DFT-r2SCAN gives MgVGe(100) (P4/nmm, tetragonal) (5.7 Å thick layer) (remark: doubtful) a work function of 4.13 eV.
HSE03 predicts that the (001) surface of Mo3Pd2N (P4132) (8.5 Å film) has a work function of 4.28 eV.
DFT-r2SCAN gives LaRuNiGa2(100) (P4/nmm, tetragonal) (6.5 Å thick layer) a work function of 3.90 eV.
r2SCAN-L predicts that IrRhGe4(100) (I41/amd, tetragonal) (8.3 Å thick layer) has a work function of 4.64 eV.
DFT-PBEsol predicts that ScAgSn(11-20) (P-6m2, hexagonal) (9.3 Å thick layer) has a work function of 4.30 eV.
DFT-r2SCAN predicts that Ca3Bi2Sb(10-10) (P63/mcm, hexagonal) (7.2 Å thick layer) (remark: doubtful) has a work function of 3.55 eV.
DFT-PBEsol gives Ta3WMo2(110) (P4/mmm, tetragonal) (6.8 Å thick layer) a work function of 4.76 eV.
rev-vdW-DF2 predicts that a (001) film of Ba4InO (about 9 Å thick (on the ordered crystal's own axes), with Ca for the outermost Ba) has a work function of 2.54 eV.
DFT-PBEsol predicts that a film, in (001) orientation, of YPt4Ge (thickness: approx. 14 Å, indexing: ordered cell) has a work function of 3.88 eV.
rVV10 gives a 2D sheet of Si2Te (Cmcm, orthorhombic) (1-layer) a work function of 4.10 eV.
DFT-HSE06 gives a (110) film of Ta3W (about 9 Å thick, with Re for the outermost W) a work function of 4.77 eV.
HISS predicts that a (001) film of Rh3Ni4 (about 12 Å thick ({100} on the underlying cubic axes), with Ir for the outermost Rh) (remark: doubtful) has a work function of 5.65 eV.
DFT-PBEsol predicts that Eu5Pd2(001) (C2/c, monoclinic) (11.4 Å thick layer) has a work function of 2.92 eV.
vdW-DF-C09 gives CaCo4In6(001) (I-42m, tetragonal) (9.5 Å thick layer) a work function of 4.18 eV.
HISS predicts that Au3Sn2Bi2(110) (C2/m, monoclinic) (12.1 Å thick layer) has a work function of 4.59 eV.
DFT-r2SCAN predicts that Fe5Pt4Pd(110) (P4/mmm, tetragonal) (5.7 Å thick layer) has a work function of 4.81 eV.
DFT-HSE06 predicts that the (10-10) surface of Rb3Na2AuSb2 (R-3m) (8.3 Å film) has a work function of 2.59 eV.
HSEsol gives Ta4CoP(101) (P4/mcc, tetragonal) (5.7 Å thick layer) a work function of 4.23 eV.
AM05 gives CrRhAs(10-10) (P-62m, hexagonal) (16.6 Å thick layer) (remark: not the ground state) a work function of 4.05 eV.
DFT-r2SCAN gives Hf2Zr2CN(100) (Cmmm, orthorhombic) (11.3 Å thick layer) a work function of 3.44 eV.
DFT-PBEsol predicts that CaPt2AlGe(100) (P4/nmm, tetragonal) (8.2 Å thick layer) has a work function of 3.96 eV.
DFT-PBEsol gives SrCa5Zn4(110) (P4/mmm, tetragonal) (7.8 Å thick layer) a work function of 2.95 eV.
DFT (LDA) gives L12 Ni3Ge(111) (10.2 Å thick layer) a work function of 5.24 eV.
HSE03 gives TiRhCu(110) (I4mm, tetragonal) (6.7 Å thick layer) a work function of 4.45 eV.
DFT-PBEsol predicts that the (110) surface of Hf2Pd3Ag (P4mm) (9.7 Å film) has a work function of 4.41 eV.
DFT-PBEsol gives Sc2ZrZn(110) (P4/mmm, tetragonal) (6.8 Å thick layer) a work function of 3.57 eV.
DFT-r2SCAN gives Nb substituting for W in a sheet of WMoSSe3 (1 in 6) (remark: doubtful) a work function of 5.83 eV.
DFT-PBEsol predicts that Zr2NiCu(100) (P21/m, monoclinic) (9.9 Å thick layer) has a work function of 3.98 eV.
MS-B86bl gives CSi7(100) (C2/m, monoclinic) (7.5 Å thick layer) a work function of 4.78 eV.
DFT-r2SCAN gives the (100) surface of Ti7Rh (Immm) (4.6 Å film) a work function of 3.54 eV.
r2SCAN+D3(BJ) predicts that Heusler TiCu2Al(110) (6.3 Å thick layer) has a work function of 4.60 eV.
DFT (LDA) gives LaPTe(010) (Pnma, orthorhombic) (10.1 Å thick layer) a work function of 4.19 eV.